Calculated properties

We ran r2SCAN on C<sub>2</sub>Ge<sub>2</sub>Si<sub>3</sub>Sn (Cm, #8) (biaxially strained by +1% in the (001) plane) and found that its volume is 17 Å³/atom.
We ran PET-MAD-S 1.6 (machine-learned potential) on Al<sub>3</sub>B<sub>2</sub>GaN<sub>6</sub> (P3m1, #156) and found that its bulk modulus is 232 GPa.
When Si<sub>4</sub>Ti<sub>3</sub>Zr (P2<sub>1</sub>/m, #11) (+0.75% [010] uniaxial strain) is calculated with PBEsol, the energy relative to the unstrained cell is 0.515 meV/atom and the uniaxial stress, positive in tension is 1.548 GPa.
When zinc-blende tin carbide is calculated with LDA, the shear modulus (Hill average) is 91.49 GPa, the Young's modulus (Hill average) is 226.1 GPa, the elastic constant C11 is 220.4 GPa, the elastic constant C12 is 103.6 GPa and the elastic constant C44 is 123.6 GPa.